compound & case & functional & shortest Ta-Ta distance within the cluster [Å] & shortest distance to a surface Rh atom [Å] & net Bader charge on the cluster [e] & net Hirshfeld spin moment on the cluster [μB] & adhesion energy against the free cluster frozen in this shape (positive if bound) [eV] \\
\hline
6-atom Ta nucleus on a Rh(111) substrate & lowest-energy 3D or upright configuration & PBEsol & 2.59 & 2.38 & 3.41 & 0.0 & 25.08 \\